PBEsol predicts that cubic monostrontium ruthenate (Pm-3m) (at a pressure of 12 GPa) (remark: not the ground state) has an average DOS within approximately ±0.2 eV of the Fermi level of 0.692 states/eV per atom, a spin polarization near E_F of 8.64 % and a maximum local spin moment of 0.641 μB. In experiments on SrRuO3 (perovskite, Pnma) at ambient pressure, the ordered moment is 1.4 μB (for Ru, neutron diffraction).
PBE gives iron platinum (FePt) (R-3m) an average DOS within approximately ±0.2 eV of the Fermi level of 0.757 states/eV per atom, a ⟨v_F⟩ of 4.472 10⁵ m/s, a spin polarization near E_F of -50.53 % and a maximum local spin moment of 2.914 μB. As measured, FePt (CuAuI type, P4/mmm) has an ordered moment of 2.8 μB (for Fe, 300 K, atomically ordered).
RPBE gives Co2NiSi6 (Immm) an average DOS within approximately ±0.2 eV of the Fermi level of 0.221 states/eV per atom.
PBEsol predicts that a freestanding sheet of TiSSe (keeping the MoSSe lattice) has an average DOS within approximately ±0.2 eV of the Fermi level of 0.437 states/eV per atom.
PBE gives NbAlB4 (Pmmm) (-1.2% biaxial strain in the (100) plane) an average DOS within approximately ±0.2 eV of the Fermi level of 0.218 states/eV per atom, an energy relative to the unstrained structure of 4.556 meV atom⁻¹ and a mean biaxial stress (tension positive) of -6.960 GPa.
PBEsol gives SbNbS4 (Cm) an average DOS within approximately ±0.2 eV of the Fermi level of 0.234 states/eV per atom.
r²SCAN gives Hf2CoNi2Si4 (Imm2) (at a pressure of 3 GPa) an average DOS within approximately ±0.2 eV of the Fermi level of 0.607 states/eV per atom.
PBEsol predicts that Fe3CoNi2 (Pmmm) has an average DOS within approximately ±0.2 eV of the Fermi level of 0.899 states/eV per atom, a spin polarization near E_F of -59.58 % and a maximum local spin moment of 2.625 μB.
PBE predicts that Cu3CTe (Pmmm) has an average DOS within approximately ±0.2 eV of the Fermi level of 0.694 states/eV per atom.
PBE+SOC gives TiW (Cmmm) (biaxially strained by -0.8% in the (010) plane) an average DOS within approximately ±0.2 eV of the Fermi level of 1.329 states/eV per atom and a ⟨v_F⟩ of 3.902 10⁵ m/s.
PBE gives Nb3Mo3PtAl (Pmm2) (biaxially strained by -2.25% in the (100) plane) an average DOS within approximately ±0.2 eV of the Fermi level of 1.108 states/eV per atom.
PBEsol gives TaWTiN3 (P-6) (keeping the TaWMoN3 lattice) (remark: doubtful) an average DOS within approximately ±0.2 eV of the Fermi level of 0.136 states/eV per atom.
LAK gives rock-salt niobium(IV) carbide (Fm-3m) an average DOS within approximately ±0.2 eV of the Fermi level of 0.356 states/eV per atom and a ⟨v_F⟩ of 8.473 10⁵ m/s.
r²SCAN predicts that TiMoN2 (P63/mmc) (biaxially strained by +2% in the (0001) plane) has an average DOS within approximately ±0.2 eV of the Fermi level of 0.616 states/eV per atom.
optB88-vdW gives WNbS2Se2 (P3m1) an average DOS within approximately ±0.2 eV of the Fermi level of 0.496 states/eV per atom, a modulus of rigidity (Hill average) of 27.09 GPa, a Young's modulus E in the Hill approximation of 69.02 GPa, an elastic modulus C11 of 175.4 GPa, an elastic modulus C12 of 51.23 GPa and an elastic modulus C13 of 11.44 GPa.
PBE gives Co3Pd (Pmm2) an average DOS within approximately ±0.2 eV of the Fermi level of 0.769 states/eV per atom, a ⟨v_F⟩ of 3.244 10⁵ m/s, a spin polarization near E_F of -63.28 % and a maximum local spin moment of 1.790 μB.